clean Cu(111), reaction C4H10O3P* → C4H9* + HO3P* at a full inhibitor layer of butylphosphonic acid (bound by BuPO3H2 → PC4H10O3* + ½ H2; 5.4 per nm²), surface cell area 1.48 nm² by transition-state theory on optB88-vdW//r2SCAN+rVV10 (remark: r2SCAN+rVV10 missed its lab check on layers' densities and losses; a higher saddle may lie on the way; a surface atom is also pulled from its site; faster ways of decomposing weren't searched; other bonds change too; the product can fall back, so it assumes a further step that takes 1 s; the products may lie far above their lowest places; with estimated vibrations) → log10(net TOF / s⁻¹) at 150 °C, without competing reactions -28.9, log10(net TOF / s⁻¹) at 250 °C, without competing reactions -23.4, log10(net TOF / s⁻¹) at 350 °C, without competing reactions -19.6, log10(net TOF / s⁻¹) at 450 °C, without competing reactions -16.9
amorphous Si2N2O with 1.7 NH2, 3.4 OH and 3.4 NH per nm², reaction N-H* + SiH3Me → N-SiH2Me* + H2 (SiH3Me = methylsilane), 1.18 nm² cell, gas at 10 Pa by transition-state theory on rev-vdW-DF2//r2SCAN+rVV10 (remark: this method missed its lab check on sticking probabilities; its edge-sharing tetrahedra may be unusually reactive; one patch of a glass that a learned potential made; the slab has a lower form; with estimated vibrations) → log10(net TOF / s⁻¹) at 150 °C, without competing reactions -13.0, log10(net TOF / s⁻¹) at 250 °C, without competing reactions -10.5, log10(net TOF / s⁻¹) at 350 °C, without competing reactions -8.8, log10(net TOF / s⁻¹) at 450 °C, without competing reactions -7.5